First-principles data

| Compound | Symmetry | Functional | Result |
|---|---|---|---|
| Mg3PN | Pnma | r2SCAN meta-GGA | heat of formation -0.9 eV/atom |
| cesium copper iodide Cs2CuI3 | Cmcm | r²SCAN+rVV10 | average volume per atom 41 Å³ per atom |